Computed values

bare W(110) versus amorphous SiO2 with 4.1 OH per nm², initial uptake of MoOCl4 after the inhibitor (dimethylamino)trimethylsilane (100 Pa; a layer with a one-molecule gap in each cell wherever it stays), precursor at 10 Pa by transition-state theory on rev-vdW-DF2//r2SCAN+rVV10 (no better than guessing on published processes) (remark: this method missed its lab check on sticking probabilities; first steps on ideal surfaces, not a film's selectivity; one patch of a glass that a learned potential made; the slab has a lower form; this approach missed its lab check on selectivity; uptake on W(110) may be too high) => log10 of the relative uptake rate on W(110) versus SiO₂ at 250 °C 8.7